Calculated properties

Fe$_2$WMoO$_8$ [#3] (biaxial ε$_∥$ = +1.6%, (010) plane) was studied in GGA-PBE, where its unit-cell parameter a equals 4.769 Å, its unit-cell edge length b equals 5.628 Å, its lattice constant c equals 5.059 Å, its D$_{calc}$ equals 6.353 g cm⁻³, its average nearest-neighbor distance equals 1.905 Å and its shortest O–neighbor distance in the first coordination shell equals 1.816 Å.
Cr$_2$OSI$_2$ [#25] (at p = 3 GPa) was studied in B3LYP, where its largest on-site spin moment equals 3.058 μ_B.
ordered Zr$_{0.5}$Ti$_{0.5}$Se$_2$ [#115] (at p = 2 GPa) was studied in GGA-PBE, where its calculated band-gap energy equals 0.00 eV.
Within DFT-LDA, CSi$_{11}$ [#156] is found to have a heat of formation of 0.17 eV atom⁻¹.